Simulation summary

Q: What does r2SCAN give for Ni2Co3RuSi4 (P2/m)?
A: The mean distance from Co to its 10 nearest neighbours is 2.407 Å and the mean distance from Ru to its 10 nearest neighbours is 2.475 Å.